crystal	space group	system	theory	work function [eV]	experimental value
rock salt HfN	-	(001) surface, thickness t = 6.8 Å	GGA-PBE	2.35	HfN (Fm-3m): work function 3.7 eV
1T-CoTe$_2$	-	atomically thin sheet, layer number N = 1	LDA	5.12	-
rhombohedral IrAl	R-3m, no. 166	(11-20) surface, thickness t = 8.4 Å	GGA-PBE	4.46	-
hexagonal BaSi$_2$	P6/mmm, no. 191	(11-20) surface, thickness t = 4.1 Å	r²SCAN	3.30	-